amorphous In-Ga-Zn oxide (In:Ga:Zn = 2:3:1), O atom (bonded to 1 In and 2 Ga at 1.82 to 2.18 Å), defect-free, quenched sample 1 / LAK on r²SCAN geometries (remark: such values missed their lab check; a learned potential made the glass) / quadrupole coupling C_Q of ¹⁷O 4.34 MHz
free pair of neutral oxygen and bismuth atoms, lowest state identified, atoms colliding head-on, vs. initial relative kinetic energy / scalar-relativistic ωB97M-V (remark: not checked against measurements; lacks spin-orbit coupling, which matters here) / distance of closest approach (at 1 eV) 1.531 Å / distance of closest approach (at 3 eV) 1.480 Å / distance of closest approach (at 10 eV) 1.365 Å / distance of closest approach (at 30 eV) 1.199 Å / distance of closest approach (at 100 eV) 0.963 Å
the reaction SiCl3CH2CHCH2* → CH2CHCH2* + SiCl3* on Si-terminated CoSi2(111) / rev-vdW-DF2 (remark: this method missed its lab check) / activation barrier from the adsorbed reactant 1.43 eV / energy of the transition state relative to the gas-phase reactant 0.77 eV
amorphous InGaZnO<sub>4</sub> generated with a cooling rate of 3 K/ps, O atom (bonded to 2 In and 2 Zn; 3.26 Å from the defect) at an O vacancy (charge +2; the missing O was bonded to 2 Ga and 2 Zn; nearest metals Ga at 2.1 Å, Zn at 2.2 Å, Zn at 2.3 Å, Ga at 2.3 Å and In at 3.4 Å) / LAK on r²SCAN geometries (remark: such values missed their lab check; a learned potential made the glass; the sign means little, as η is near 1) / quadrupole coupling C_Q of ¹⁷O 2.03 MHz
hydroxylated (101) surface of α-cristobalite SiO<sub>2</sub>, 4.9 OH nm⁻², all single silanols, reaction Sn-O-H* + Hf(NMe2)4 → Sn-O-Hf(NMe2)3* + HNMe2 (next cycle's ligand exchange; following O-H* + SnCl4 → O-SnCl3* + HCl and then O-SnCl3* + H2O → O-SnCl2(OH)* + HCl and then O-SnCl2(OH)* + H2O → O-SnCl(OH)2* + HCl and then O-SnCl(OH)2* + H2O → O-Sn(OH)3* + HCl; the grafted Sn is bonded to one O and one OH of the surface), cell cross-section 1.63 nm² parallel to the surface / r²SCAN+rVV10 (remark: other bonds change too) / zero-point correction to the activation barrier (from the adsorbed state) -0.10 eV / zero-point correction to the transition-state energy (relative to the separated reactants) -0.07 eV / zero-point correction to the reaction energy (from the separated reactants to the separated products) 0.01 eV
gaseous InF2(NH2), name: amidodifluoroindium / ωB97M-V//ωB97X-D3(BJ) / change in the cation's energy on relaxing from the neutral's geometry -0.94 eV / change in the anion's energy on relaxing from the neutral's geometry -1.05 eV
OH-terminated amorphous Al<sub>2</sub>O<sub>3</sub> (7.2 OH nm⁻²), reaction O-H* + MoO2Cl2 → O-MoO2Cl* + HCl at a full inhibitor layer of isopropanol (bound by iPrOH + OH* → C3H7O* + H2O; 3.6 per nm²), less one molecule per cell,, A = 1.11 nm², P = 10 Pa / transition-state theory on rev-vdW-DF2//r²SCAN+rVV10 (remark: not checked against measurements; one patch of a glass that a learned potential made; the slab has a lower form; with estimated vibrations) / log10 of the rate constant of the reaction from the adsorbed state in s⁻¹ (400 °C) 5.4
IrAl in #221, free-standing wire, 0.8 nm across and running along [110],, 16-atom Al<sub>8</sub>Ir<sub>8</sub> repeat unit / RPBE on rescaled r²SCAN geometries / density of states at the Fermi level 0.320 states/(eV atom)
bimolecular gas-phase exchange GeCl<sub>4</sub> + BH<sub>3</sub> → GeHCl<sub>3</sub> + BH<sub>2</sub>Cl / transition-state theory with Eckart tunneling on PW6B95-D3(BJ)//ωB97X-D3(BJ) (remark: not checked against measurements) / log10 of the rate constant in cm³ molecule⁻¹ s⁻¹ (100 °C, high-pressure limit) -18.0 / log10 of the rate constant in cm³ molecule⁻¹ s⁻¹ (200 °C, high-pressure limit) -16.9 / log10 of the rate constant in cm³ molecule⁻¹ s⁻¹ (300 °C, high-pressure limit) -16.1 / log10 of the rate constant in cm³ molecule⁻¹ s⁻¹ (400 °C, high-pressure limit) -15.6
an isolated pair of neutral N and Au atoms, lowest electronic state found, relative to the separate atoms / scalar-relativistic MP2 (remark: not checked against measurements) / interaction energy (0.2 Å apart) 8664.8 eV / interaction energy (0.25 Å apart) 5357.3 eV / interaction energy (0.3 Å apart) 3493.7 eV / interaction energy (0.35 Å apart) 2345.5 eV / interaction energy (0.4 Å apart) 1630.6 eV / interaction energy (0.45 Å apart) 1170.2 eV
free-standing (100) slab of monoclinic (P21/c) ZrO<sub>2</sub> with 6 cation layers, H<sub>2</sub>O coverage of 2 per 28 Å² on each side / PBEsol on r²SCAN+rVV10 geometries (remark: the same calculation in r2SCAN+rVV10 missed its lab check) / surface energy (mean of both faces, relative to the crystal and free H2O at 0 K) -0.2 J/m² / energy change from the bare film (per H2O taken up, negative if favorable) -1.588 eV
bare Cu(111), ordered monolayer of the carboxylic acid C12H25NO2 (R-COOH → RCOO* + ½ H2, R = 11-aminoundecyl), 4.55 molecules per nm², 1 per cell / rev-vdW-DF2 (remark: this kind of calculation missed its lab check; such tilts were far too large) / tilt of the tails from the surface normal 38 degrees
defect of charge +2 consisting of holes self-trapped as a peroxide in an amorphous oxide of indium, gallium and zinc in the atomic ratio 1:1:2, Fermi level at the conduction band minimum, against the perfect film / DD-PBE0 (remark: a learned potential made the glass; not checked against measurements, and a related check on crystals missed) / standard deviation over sites at the top of the valence band of the formation energy (charge +2) 0.21 eV
the gas-phase dissociative ionization e⁻ + CrO2Cl(NH2) → CrOCl(NH2)⁺ + O + 2 e⁻ / ωB97M-V//ωB97X-D3(BJ) (remark: not checked against measurements; unsure, as CCSD(T) disagrees; the double hybrid and the other functionals disagree; spin-contaminated) / thermochemical threshold energy at 0 K 13.19 eV
gas-phase reaction BH3(PH3) → BH3 + PH3 / ωB97M(2)//PBE0-D3(BJ) (remark: this method missed its lab check) / bond dissociation enthalpy at 298 K 95.3 kJ/mol
cubic diamond (carbon), O<sub>C</sub>-O<sub>C</sub>, most stable geometry for each charge state / HSE (remark: the spin is unsure) / transition level above the valence band top at a hydrostatic volume change of -1.5% (+1/0) 2.282 eV / transition level above the valence band top at a hydrostatic volume change of +1.5% (+1/0) 2.126 eV / transition level above the valence band top at -2% biaxial strain in the (001) plane in the most favourable orientation (+1/0) 1.980 eV / transition level above the valence band top at +2% biaxial strain in the (001) plane in the most favourable orientation (+1/0) 1.640 eV / transition level above the valence band top at -1% strain under uniaxial stress along [110] in the most favourable orientation (+1/0) 2.107 eV / transition level above the valence band top at +1% strain under uniaxial stress along [110] in the most favourable orientation (+1/0) 2.029 eV
the aqueous reaction SiF2(SiH3)2 + H3PO4 → SiF2(SiH3)(OP(O)(OH)2) + SiH4, undissociated molecules at 1 mol/L in pure water, no explicit solvent / ωB97M-V/SMD//B3LYP-D4 (remark: checked against only a few measurements) / Gibbs energy of reaction at 25 °C -117.2 kJ/mol / electronic energy of reaction -120.5 kJ/mol
Σ17(334) symmetric tilt grain boundary with rotation axis [1-10] in bcc niobium / r²SCAN (remark: not checked against measurements) / work of separation to the crystal's plain, relaxed faces 3.96 J/m² / work of cleaving the perfect crystal on the boundary's planes 5.08 J/m²
gaseous ZrCl(NMe2), name: chloro(dimethylamido)zirconium / ωB97M-V without VV10//ωB97X-D3(BJ) (remark: a ground state's spin is unsure) / dipole moment 3.92 D
OH-terminated amorphous HfO<sub>2</sub> (6.7 OH nm⁻²), tetrakis(ethylmethylamido)hafnium adsorbed on a full inhibitor layer of trimethoxy(propyl)silane (bound by Si(nPr)(OMe)3 + H* → SiC5H13O2* + CH4O; 2.5 per nm²), less one molecule per cell,, cell footprint 1.19 nm² / optB88-vdW//r²SCAN+rVV10 (remark: not checked against measurements; crowded by its periodic images; one patch of a glass that a learned potential made) / molecular adsorption energy (negative if bound) -1.33 eV
amorphous InGaZnO_x (In/Ga/Zn molar ratio 1/1/4), O atom (bonded to 1 In and 3 Zn; 2.77 Å from the defect) at an O vacancy holding one H (charge +1; as H on metal; the missing O was bonded to 1 Ga and 3 Zn; nearest metals Ga at 1.7 Å, Zn at 1.9 Å, Zn at 2.5 Å, Zn at 2.6 Å and Zn at 3.2 Å) / r²SCAN (remark: not checked against measurements; a learned potential made the glass; includes a lasting rearrangement of the glass; without the cell's charged background, about 0.2 eV higher per unit of positive charge; with the core hole its sign may differ) / initial-state O 1s binding-energy shift (relative to its element's mean in the defect-free film) 0.24 eV / initial-state O 1s binding-energy shift (relative to the same atom without the defect) 0.46 eV
Si0.5Ge0.5(100), with OH on each dimer's Si and H on its Ge, on alternate sides of the row, after replacing 2.4 OH per nm² by F, reaction OH(surface) + HF(g) → F(surface) + H2O(g), simulation cell with a 1.23 nm² cross-section parallel to the surface / rev-vdW-DF2//r²SCAN+rVV10 (remark: r2SCAN+rVV10 missed its lab check on metals; one random arrangement of the alloy) / mean reaction energy (from zero up to this coverage) -0.39 eV / mean reaction energy (from 1.6 per nm² up to this coverage) -0.39 eV
(0001)-oriented β-Si<sub>3</sub>N<sub>4</sub> covered by NH<sub>2</sub> and NH species at respective areal densities of 6.0 and 6.0 per nm², etch step (*N)2(*NH)Ti(NH2) + HF(g) + H2O(g) → (*N)2(*NH)TiF + H2O(g) + NH3(g) (HF replacing NH2, with H2O as the proton's relay; Ti in place of the reacting Si atom), computational cell spanning 1.50 nm² in the surface plane / rev-vdW-DF2//r²SCAN+rVV10 (remark: r2SCAN+rVV10 missed its lab check on barriers) / activation barrier (from the adsorbed state) 0.04 eV / transition-state energy (relative to the separated reactants) -1.24 eV / reverse barrier (from an intermediate) 0.75 eV / overall barrier (largest rise from any state to a later one, desorption included) 0.73 eV
CH<sub>3</sub>CH<sub>2</sub>CH<sub>2</sub>* → CH<sub>3</sub>CH<sub>2</sub>CH* + H* on the Si-terminated TaSi<sub>2</sub>(10-12) surface / optB88-vdW//rev-vdW-DF2 (remark: the same calculation in rev-vdW-DF2 missed its lab check) / activation barrier from the adsorbed reactant 0.78 eV